Calculated properties

monoclinic Bi2TlO4F (No. 12) / HSE / computed minimum direct band gap: 2.728 eV